Simulation summary

Calculations on Sb_Te (site 1 of 2) in SrSn2Te3 (C2/m, No. 12) (1 out of 15) with DFT (r2SCAN) (remark: doubtful: the cells may differ in a second way, such as a distortion that only some of them made, so their differences needn't come from the stated change) yield a lattice parameter a of 8.015 Å, a lattice constant b of 13.84 Å, a unit-cell edge length c of 4.575 Å, an average bond length at the dopant site (6 nearest neighbors) of 3.181 Å and a volumetric strain based on volume per atom of 0.840 %.

With DFT (r2SCAN), we obtain for Se_Te in Pd2AgTe4 (I41/amd, No. 141) (1 out of 16) a lattice parameter a of 8.079 Å, a unit-cell edge length c of 11.43 Å, an average bond length at the dopant site (4 nearest neighbors) of 2.610 Å and a volumetric strain based on volume per atom of -1.148 %.

With DFT-PBEsol, we obtain for Na2CoS2 (Ibam, No. 72) a lattice parameter a of 6.192 Å, a lattice constant b of 11.36 Å and a unit-cell edge length c of 5.475 Å.

With DFT (r2SCAN), we obtain for La2PdAgSb4 (P-4m2) a lattice parameter a of 4.443 Å and a unit-cell edge length c of 10.63 Å.

With DFT (r2SCAN), we obtain for Sb_As in Be2Si2P3As (C2, No. 5) (1 out of 6) a lattice parameter a of 11.56 Å, a lattice constant b of 5.187 Å, a unit-cell edge length c of 5.193 Å, an average bond length at the dopant site (4 nearest neighbors) of 2.437 Å and a volumetric strain based on volume per atom of 1.137 %.

Calculations on ordered CdS0.6Te0.4 (Cm, No. 8) with DFT (r2SCAN) yield a lattice parameter a of 7.480 Å, a lattice constant b of 21.85 Å and a unit-cell edge length c of 4.346 Å.

With DFT (r2SCAN), we obtain for Zn_Al (site 2 of 2) in ScAl2GaO6 (R3, No. 146) (1 out of 8) a lattice parameter a of 4.998 Å, a unit-cell edge length c of 13.49 Å, an average bond length at the dopant site (6 nearest neighbors) of 2.087 Å and a volumetric strain based on volume per atom of 1.568 %.

Calculations on Ni substituting for Au in AuCu2SbS4 (I-42m) (1 in 4) with DFT (r2SCAN) yield a lattice parameter a of 5.482 Å, a unit-cell edge length c of 10.78 Å, an average bond length at the dopant site (4 nearest neighbors) of 2.175 Å and a volumetric strain based on volume per atom of -1.901 %.

Calculations on Ag_Cd (site 2 of 3) in Cd3Zn4Te7 (R3m, No. 160) (1 out of 9) with DFT (r2SCAN) yield a lattice parameter a of 4.429 Å, a unit-cell edge length c of 76.97 Å, an average bond length at the dopant site (4 nearest neighbors) of 2.736 Å and a volumetric strain based on volume per atom of -0.684 %.

With r²SCAN+D3(BJ), we obtain for WMoAs2Br2 (P3m1, No. 156) a lattice parameter a of 3.277 Å and a unit-cell edge length c of 13.18 Å.

Calculations on Ba8Rh3Ag (R-3m, No. 166) with DFT (r2SCAN) yield a lattice parameter a of 9.228 Å and a unit-cell edge length c of 21.81 Å.

With r²SCAN+D3(BJ), we obtain for Ti substituting for V in NiV2Se6 (C2/m) (1 in 6) a lattice parameter a of 12.35 Å, a lattice constant b of 3.239 Å, a unit-cell edge length c of 10.10 Å, an average bond length at the dopant site (7 nearest neighbors) of 2.581 Å and a volumetric strain based on volume per atom of 1.219 %.

Calculations on Sn substituting for Nb in AuNbS3 (P21/m) (1 in 6) with r²SCAN+D3(BJ) yield a lattice parameter a of 7.476 Å, a lattice constant b of 3.302 Å, a unit-cell edge length c of 9.186 Å, an average bond length at the dopant site (7 nearest neighbors) of 2.621 Å and a volumetric strain based on volume per atom of 1.254 %.

Calculations on Y substituting for Ca in cubic CaSiO3 perovskite (Pm-3m) (25% Y) with DFT (r2SCAN) (remark: doubtful: the cell's symmetry or starting geometry may have kept it from a lower structure) yield a lattice parameter a of 3.603 Å, an average bond length at the dopant site (12 nearest neighbors) of 2.529 Å and a volumetric strain based on volume per atom of 2.733 %.

With DFT (r2SCAN), we obtain for Pt_Cd in zincblende cadmium(II) telluride (F-43m, No. 216) (1 out of 16) a lattice parameter a of 6.518 Å, an average bond length at the dopant site (4 nearest neighbors) of 2.624 Å and a volumetric strain based on volume per atom of -1.791 %.

Calculations on YSc5N6 (P4/mmm, No. 123) with DFT (r2SCAN) yield a lattice parameter a of 3.243 Å and a unit-cell edge length c of 13.69 Å.